According to r2SCAN+rVV10, CsKO (P213) has a weighted surface energy of the Wulff shape of 0.30 J m-2, an equilibrium crystal shape (ECS) flatness of 1, an elongation of the Wulff shape of 1, an equilibrium morphology sphericity of 0.93 and an energy of formation for a particle 5 nanometres in size of -1.097 eV atom⁻¹.

At the r2SCAN+rVV10 level, hexagonal cesium magnesium triiodide (CsMgI3) (P6_3/mmc) shows an E_f of -1.5 eV atom⁻¹.